compound & system & theory & remark & oxygen-17 quadrupolar coupling C_Q [MHz] \\
\hline
reduced-density amorphous InGaZnO$_{4}$ (ρ = 4.75 g cm⁻³) & O atom (bonded to 1 In and 2 Ga; 3.68 Å from the defect) at an O vacancy (charge 0; the missing O was bonded to 2 In and 1 Zn; nearest metals Zn at 1.6 Å, In at 1.9 Å, In at 2.5 Å, Ga at 3.0 Å and Ga at 3.5 Å) & LAK on r²SCAN geometries & such values missed their lab check; a learned potential made the glass & 5.24 \\